Calculated properties

With r2SCAN, we obtain for a pair made of C at the O position and Si at the In position (CO–SiIn) in cubic indium oxide (remark: C_O–Si_In(+3) has rearranged away from the named sites) a binding energy (positive if they attract) (C_O(+2) + Si_In(+1) → C_O–Si_In(+3)) of 1.10 eV.
Calculations on a pair made of S at the O position and Ta at the Hf position (SO–TaHf) in baddeleyite-type hafnium oxide with PBE0 (remark: S_O–Ta_Hf(+5) may not be converged; the host may rearrange around S_O–Ta_Hf(+5); a level of S_O–Ta_Hf may be missing) yield a binding energy (positive if they attract) (S_O(+4) + Ta_Hf(+1) → S_O–Ta_Hf(+5)) of -0.75 eV.
With HSE06, we obtain for a pair made of Ca at the Ga position and Si at the Ga position (CaGa–SiGa) in β-gallium oxide [C2/m] a binding energy (positive if they attract) (Fermi level at the host's own trapped hole's level) of 0.14 eV, a binding energy (positive if they attract) (Fermi level at mid-gap) of 0.62 eV, a binding energy (positive if they attract) (Fermi level at the conduction band's bottom) of 0.62 eV and a binding energy (positive if they attract) (between neutral defects) of 4.04 eV.
With r2SCAN, we obtain for a pair made of C at the O position and F at an interstitial site (C_O–F_i) in monoclinic zirconia (remark: C_O–F_i can rearrange into a lower defect; F_i can rearrange into a lower defect) a binding energy (positive if they attract) (C_O(-2) + F_i(-1) → C_O–F_i(-3)) of -0.15 eV.
Calculations on a pair made of Mg at the Al position and an Al vacancy (MgAl–VAl) in alpha-alumina with PBE0 (remark: Mg_Al–v_Al can rearrange into a lower defect; v_Al can rearrange into a lower defect) yield a binding energy (positive if they attract) (Mg_Al(-1) + v_Al(0) → Mg_Al–v_Al(-1)) of 0.23 eV, a binding energy (positive if they attract) (Mg_Al(-1) + v_Al(-1) → Mg_Al–v_Al(-2)) of -0.08 eV and a binding energy (positive if they attract) (Mg_Al(-1) + v_Al(-2) → Mg_Al–v_Al(-3)) of -0.29 eV.
Calculations on a pair made of C at the N position and Cd at the Ga position (CN–CdGa) in gallium nitride with HSE06 (remark: C_N–Cd_Ga(+4) may not be converged; the host may rearrange around C_N(+3)) yield a binding energy (positive if they attract) (C_N(+3) + Cd_Ga(+1) → C_N–Cd_Ga(+4)) of 4.55 eV.
With r2SCAN, we obtain for P on Si's site next to P on Si's site in HfSiO4 [I41/amd] (remark: some electrons of P_Si–P_Si(-6) may be the host's own; P_Si–P_Si(-6) may not be converged; the host may rearrange around P_Si–P_Si(-6); some electrons of P_Si(-3) may be the host's own) a binding energy (positive if they attract) (P_Si(-3) + P_Si(-3) → P_Si–P_Si(-6)) of -0.79 eV.
With HSE06, we obtain for a pair made of B at the C position and N at the C position (BC–NC) in 3C-silicon carbide [F-43m] a binding energy (positive if they attract) (Fermi level at the valence band's top) of -0.05 eV, a binding energy (positive if they attract) (Fermi level at mid-gap) of 0.50 eV, a binding energy (positive if they attract) (Fermi level at the conduction band's bottom) of 0.50 eV and a binding energy (positive if they attract) (between neutral defects) of 2.06 eV.
With HSE06, we obtain for a pair made of Si at the Ga position and an As vacancy (SiGa–VAs) in CuAu-I ordered In0.5Ga0.5As [P-4m2] (chemically ordered alloy) a binding energy (positive if they attract) (Si_Ga(+1) + v_As(+1) → Si_Ga–v_As(+2)) of -0.68 eV, a binding energy (positive if they attract) (Si_Ga(+1) + v_As(+1) + e⁻ → Si_Ga–v_As(+1)) of -0.14 eV and a binding energy (positive if they attract) (Si_Ga(+1) + v_As(+1) + 2 e⁻ → Si_Ga–v_As(0)) of 0.12 eV.
With r2SCAN, we obtain for a pair made of B at the Mg position and B at the Mg position (BMg–BMg) in magnesium oxide a binding energy (positive if they attract) (B_Mg(+1) + B_Mg(+1) → B_Mg–B_Mg(+2)) of 0.73 eV, a binding energy (positive if they attract) (B_Mg(0) + B_Mg(0) → B_Mg–B_Mg(0)) of 4.45 eV and a binding energy (positive if they attract) (B_Mg(-1) + B_Mg(0) → B_Mg–B_Mg(-1)) of 4.47 eV.
With r2SCAN, we obtain for a pair made of Be at the B position and an As vacancy (BeB–VAs) in c-boron arsenide (remark: Be_B–v_As(-1) can rearrange into a lower defect; Be_B–v_As can rearrange into a lower defect; v_As(0) can rearrange into a lower defect) a binding energy (positive if they attract) (Be_B(-1) + v_As(0) → Be_B–v_As(-1)) of 1.09 eV.
With HSE06, we obtain for Al on Zr's site next to Y on Hf's site in HfZrO4 [Pc] (an ordered alloy) a binding energy (positive if they attract) (Al_Zr(0) + Y_Hf(0) → Al_Zr–Y_Hf(0)) of 1.34 eV and a binding energy (positive if they attract) (Al_Zr(-1) + Y_Hf(-1) → Al_Zr–Y_Hf(-2)) of -0.01 eV.